{"formula": "AlGaMn2", "sg": "Pmmm", "xc": "PW91", "total density of states (TDOS) at EF [states/eV per atom]": 0.499, "electron spin polarization in an energy window around EF [%]": -42.20, "maximum atom-resolved spin moment [μ_B]": 2.499}